Computed values

At the r²SCAN+rVV10//rev-vdW-DF2 level, AlH$_2$Cl(ads) → AlH$_2$(ads) + Cl(ads) on Al-terminated Al$_3$Ti(110) (remark: the same calculation in rev-vdW-DF2 missed its lab check) shows an activation barrier from the adsorbed reactant of 0.39 eV and an energy of the transition state relative to the gas-phase reactant of -1.75 eV.

According to DFT-r2SCAN, Si (Fd-3m) doped with 0.781 at.% substitutional Al (3.9×10²⁰ cm⁻³) (periodic array of neutral dopants, at the undoped r2SCAN lattice, no spin-orbit coupling) (remark: the same calculation in HSE06 missed its lab check) has an optical effective mass (undoped host with as many holes in rigid bands) of 0.343 m_e and a unscreened plasma energy (undoped host with as many holes in rigid bands) of 1.25 eV.

According to r²SCAN-D4/SMD//B3LYP-D4 with no outer waters, the aqueous binding of HPO$_4$²⁻ to [Sr(H$_2$O)$_9$]²⁺ yielding [Sr(HPO$_4$)(H$_2$O)$_7$] + 2 H$_2$O (ligand, in any protonation state: phosphate) (remark: the same calculation in ωB97M-V/SMD missed its lab check; the method's mean absolute error on like measurements is 8.8 log units) has a log10 of the binding constant at 25 °C of 9.1.

At the rev-vdW-DF2 level, the reaction MoO2Cl2(g) + 5 SiH3CH3(g) → MoSi2(s) + SiCl2(g) + 2 SiO(g) + 15/2 H2(g) + 5 CH3(g) (remark: this method missed its lab check, putting depositions too far uphill) shows an electronic reaction energy of 12.19 eV, a reaction free energy with each gas at 1 bar (200 °C) of 5.51 eV, a reaction free energy with each gas at 1 bar (300 °C) of 4.31 eV and a reaction free energy with each gas at 1 bar (400 °C) of 3.10 eV.